DFT results

monoclinic Ga2Al2GeO8 (C2/m, no. 12), calculated at 300 K
functional: DFT-r2SCAN
median heat-carrier speed in the most thermally conductive direction: 3.4 km/s
τ_median of heat carriers along the axis of largest κ: 8.3 ps

monoclinic Hg2As3Br (C2/c, no. 15), calculated at 300 K
functional: r2SCAN+rVV10
median heat-carrier speed in the least thermally conductive direction: 0.93 km/s
median τ of heat-carrying phonons along the direction of lowest κ: 18 ps

triclinic CuZnW2O8 (P1, no. 1), calculated at 600 K
functional: DFT-r2SCAN
median heat-carrier speed in the least thermally conductive direction: 1.5 km/s
median τ of heat-carrying phonons along the direction of lowest κ: 3.7 ps

monoclinic SrSb2O4 (C2/m, no. 12), calculated at 300 K
functional: r2SCAN+rVV10
median heat-carrier speed in the least thermally conductive direction: 1.5 km/s
median τ of heat-carrying phonons along the direction of lowest κ: 23 ps

orthorhombic SbSeI (Pnma, no. 62), calculated at 300 K
functional: r2SCAN+rVV10
median heat-carrier speed in the most thermally conductive direction: 1.3 km/s
τ_median of heat carriers along the axis of largest κ: 8.5 ps

trigonal Cr2Se3S (P3m1, no. 156), calculated at 300 K
functional: r2SCAN+rVV10
median heat-carrier speed in the most thermally conductive direction: 2.5 km/s
τ_median of heat carriers along the axis of largest κ: 29 ps

monoclinic SiS2 (P2_1/c, no. 14), calculated at 600 K
functional: r2SCAN+rVV10
median heat-carrier speed in the most thermally conductive direction: 2.2 km/s
τ_median of heat carriers along the axis of largest κ: 4.4 ps

tetragonal Au2Se (P4/nmm, no. 129), calculated at 300 K
functional: r2SCAN+rVV10
median heat-carrier speed in the least thermally conductive direction: 0.92 km/s
median τ of heat-carrying phonons along the direction of lowest κ: 27 ps

AlGeTe (R-3m), at 600 K
functional: r2SCAN+rVV10
median heat-carrier speed in the least thermally conductive direction: 0.87 km/s
median τ of heat-carrying phonons along the direction of lowest κ: 41 ps

trigonal SrPtSbO6 (P312, no. 149), calculated at 600 K
functional: DFT-r2SCAN
median heat-carrier speed in the least thermally conductive direction: 1.5 km/s
median τ of heat-carrying phonons along the direction of lowest κ: 7.2 ps

Ca3YRhO6 (R-3c), at 300 K
functional: DFT-r2SCAN
median heat-carrier speed in the most thermally conductive direction: 2.8 km/s
τ_median of heat carriers along the axis of largest κ: 3.2 ps

K2MnTe2 (Ibam), at 300 K
functional: r2SCAN+rVV10
median heat-carrier speed in the least thermally conductive direction: 1.1 km/s
median τ of heat-carrying phonons along the direction of lowest κ: 15 ps